Calculated properties

Formula  Case  Method  Remark  Result
low-density amorphous structure of InGaZnO4 at 4.75 grams per cubic centimetre  O atom (neighbours In at 2.06 Å (which has 4 O), In at 2.16 Å (5 O), Zn at 2.16 Å (4 O), In at 2.34 Å (6 O); 2.42 Å from the defect) at an O vacancy (charge +2; the missing O was bonded to 2 In and 2 Zn; nearest metals Zn at 1.9 Å, Zn at 2.3 Å, In at 2.3 Å, In at 3.0 Å and Zn at 3.3 Å)  HSE06 ΔSCF on r2SCAN geometries  not checked against measurements; a learned potential made the glass; the structure isn't a minimum in HSE06; includes a lasting rearrangement of the glass; without the cell's charged background, about 0.2 eV higher per unit of positive charge  O 1s core-level binding energy shift relative to the O average in the defect-free film -0.02 eV
amorphous In-Ga-Zn oxide (In:Ga:Zn = 5:1:6)  O atom (neighbours Zn at 1.87 Å (which has 4 O), In at 2.03 Å (5 O), In at 2.14 Å (6 O); 2.9 Å from the defect) at an O vacancy (charge +2; the missing O was bonded to 2 In and 1 Ga; nearest metals In at 2.2 Å, Ga at 2.5 Å, Zn at 3.2 Å, Zn at 3.3 Å and In at 3.3 Å)  HSE06 ΔSCF on r2SCAN geometries  not checked against measurements; a learned potential made the glass; includes a lasting rearrangement of the glass; without the cell's charged background, about 0.2 eV higher per unit of positive charge  O 1s core-level binding energy shift relative to the O average in the defect-free film -0.06 eV
α-cristobalite SiO2(101) with 4.9 single silanols per nm²  O atom (in C2H8GaHfO3; bonded to H, Hf and Ga) of the adsorbed product of the step Hf-O-H* + GaMe3 → Hf-O-GaMe2* + CH4 (earlier: HfCl4 binds at O-H and loses Cl as HCl, then H2O replaces the grafted group's Cl with OH, releasing HCl (three times)), coverage 0.61 per nm²  HSE06 ΔSCF on r2SCAN+rVV10 geometries  not checked against measurements; the product may have lower forms  ΔEB(O 1s) relative to O bound to 2 H in H2O(g) -1.64 eV
rhombohedral lanthanum aluminate  H at an interstitial site, charge -1, atom: O with 2 Al at 1.92 Å and 4 La at 2.45 to 2.95 Å, 2.1 Å from the defect  HSE06 ΔSCF on r2SCAN geometries  such values missed their lab check  O 1s binding energy shift with respect to the pristine bulk -0.39 eV
model 2 of the SiO2/Si(001) interface  O atom (bonded to 2 Si at 1.61 to 1.62 Å with an angle of 144°; 2.0 Å into the amorphous SiO2 from the interface) in a stack  HSE06 ΔSCF  atoms' shifts narrowly missed their lab check; one small model of the interface  O 1s core-level shift with respect to the mean binding energy in the a-SiO2 interior 0.00 eV
Si(100)-(2×1) with two H atoms per dimer, one at each end  O atom (in C5H6F3O2; bonded to H and C; donating an H bond to O) of reacted trifluoroacetylacetone (enol) (turned into C5H6F3O2 (with H from the slab, on Si)), adsorption density 0.85 nm⁻²  r2SCAN ΔSCF on r2SCAN+rVV10 geometries  not checked against measurements; other products may be lower  core-level O 1s binding-energy shift (relative to O bonded to C in gaseous Htfac) -0.39 eV; initial-state part of the O 1s shift (relative to O bonded to C in gaseous Htfac) 0.16 eV; final-state (screening) part of the O 1s shift (relative to O bonded to C in gaseous Htfac) -0.55 eV
amorphous HfO2 with 6.7 OH per nm²  O atom (bonded to C, and to 2 Hf of the surface) of intact adsorbed acetone, coverage 0.84 per nm²  PBEsol ΔSCF on r2SCAN+rVV10 geometries  not checked against measurements; one small patch, and a learned potential made the glass; a bond of the surface opens  core-level O 1s binding-energy shift (relative to O bonded to C in gaseous acetone) -1.99 eV
non-crystalline In–Ga–Zn oxide with [In]:[Ga]:[Zn] = 1:3:6  O atom (neighbours Zn at 1.88 Å (which has 3 O), Ga at 1.97 Å (4 O), Zn at 2.04 Å (4 O), Zn at 2.07 Å (4 O); 2.38 Å from the defect) at an O vacancy (charge +2; the missing O was bonded to 1 Ga and 3 Zn; nearest metals Ga at 2.1 Å, Zn at 2.4 Å, Zn at 2.4 Å, Zn at 2.6 Å and Zn at 2.9 Å)  r2SCAN ΔSCF  not checked against measurements; a learned potential made the glass; includes a lasting rearrangement of the glass; without the cell's charged background, about 0.2 eV higher per unit of positive charge  O 1s core-level binding energy shift relative to the O average in the defect-free film 0.69 eV